Calculated properties

At the PBEsol level, polar orthorhombic HfO₂ (space group 29) with cation-site Y at 6.25% and compensating O vacancies on 1.56% of the O sublattice ((001) film, 0% biaxial strain, Hf₃₀Y₂O₆₃ SQS cell, homogeneous polarization switching with polar and spacer layers interchanged) (remark: not checked against measurements) shows an energy of the reversed state relative to the start, with the dopants left in place of 17.1 meV per formula unit and a spontaneous polarization (half the charge switched along c) of 49.2 μC/cm².